Computed values

We ran r2SCAN on rhombohedral Al₅P₂AsSb₂ (space group R3m) (R3m ordering, 14% unlike pairs) and found that its cell volume per atom is 24.4 Å3/atom.
We ran MACE-MPA-0 (machine-learned potential) on tetragonal Ta-Nb-Rh compound Ta₃Nb₂Rh (space group P4/mmm) ((001) biaxial strain, ε = -0.75%) and found that its cell volume per atom is 17.4 Å3/atom.